{"compound": "V2RhC", "space_group": "P63/mmc", "method": "r2SCAN", "ΔE_f [eV per atom]": -0.55}
{"compound": "Ag2GaBS4", "space_group": "I-4", "method": "r2SCAN", "density ρ [g/cm³]": 4.69, "E_compound − E_competing phases [meV atom⁻¹]": 20, "cohesive energy [eV per atom]": 3.81}
{"compound": "chalcopyrite SnMgAs₂", "system": "(103) facet", "method": "r2SCAN", "surface energy per unit area [J m-2]": 0.73}
{"compound": "Pd₂Ti₂La", "space_group": "C2/m", "system": "double counting: fixed, bands: pbesol, kelvin: 600", "method": "PBEsol+DMFT at 600 K with a fixed double counting", "magnetic-ion character at the poorer band edge in DMFT, set to 0 if gapless or if a wide band determines the gap [%]": 0.00}
{"compound": "Sm2FeGe4", "space_group": "Amm2", "system": "double counting: fixed, bands: pbesol, kelvin: 600", "method": "PBEsol+DMFT at 600 K with a fixed double counting, paramagnetic", "remark": "4f levels left out; 4f moments left out", "paramagnetic DMFT band gap [eV]": 0.0, "effective mass enhancement from dynamical mean-field theory": 1.42, "coefficient of the T-linear electronic heat capacity per formula unit in DMFT [mJ/(mol K²)]": 20.2, "largest PM-state long-lived site magnetic moment along one axis calculated with DMFT [μ_B]": 0.63, "largest single-axis instantaneous local moment from dynamical mean-field theory [μ_B]": 1.789}
{"compound": "Ga₃CuHf₃", "space_group": "C2/m", "method": "r2SCAN", "shear modulus of elasticity [GPa]": 77.3, "elastic modulus [GPa]": 195}
{"compound": "AlInMgTe₄", "space_group": "I4̄", "method": "G0W0 with spin-orbit coupling", "computed VBM–CBM gap [eV]": 1.99}
{"compound": "Fe₂Sr₃O₅", "space_group": "Immm", "method": "the RPA on the spins' coupling (on r2SCAN+U's orbitals)", "RPA energy difference ΔE = E(AFM) − E(FM) [meV per magnetic atom]": -109}